clean GaAs(111)B-2×2, neutral S atom on As's site, 1.66 nm² cell
functional: RPBE//r2SCAN+rVV10
remark: r2SCAN+rVV10 missed its lab check; includes a rearrangement of the surface; its electronic state is in doubt
E_seg (atomic layer 5 → 3, negative if favorable): -0.08 eV